Calculated properties

crystal & case & method & remark & result \\
\hline
freestanding HfO2 membrane with (011) faces and 6 cation layers, derived from the polar oIII polymorph (Pca2_1) & c as the polar axis, unpassivated & r2SCAN+rVV10 & not checked against measurements; it may have no barrier to the lower form; only metastable & mean bond length of O bound to 2 cations (at the polarization's positive face) 2.00 Å; mean Bader charge of O bound to 2 cations (at the polarization's positive face) -1.26 e; mean bond length of O bound to 3 cations (at the polarization's positive face) 2.14 Å; mean Bader charge of O bound to 3 cations (at the polarization's positive face) -1.34 e \\
a free-standing (100) film of 6 cation layers cut from non-polar orthorhombic (Pbcn) Hf0.5Zr0.5O2 & indexed on a 4.9 × 5.7 × 5.2 Å cell, Hf and Zr in alternate planes, at -1.5% biaxial strain, bare & r2SCAN+rVV10 & not checked against measurements; it may have no barrier to the lower form; only metastable & mean bond length of O bound to 2 cations (at the face with the higher vacuum level) 1.99 Å; mean Bader charge of O bound to 2 cations (at the face with the higher vacuum level) -1.25 e \\
a free-standing (-111) film of 4 cation layers cut from monoclinic (P21/c) ZrO2 & bare & r2SCAN+rVV10 & not checked against measurements & mean bond length of O bound to 2 cations (at the surface) 1.98 Å; mean Bader charge of O bound to 2 cations (at the surface) -1.21 e; mean bond length of O bound to 3 cations (at the surface) 2.15 Å; mean Bader charge of O bound to 3 cations (at the surface) -1.34 e; mean bond length of O bound to 4 cations (at the surface) 2.20 Å; mean Bader charge of O bound to 4 cations (at the surface) -1.37 e \\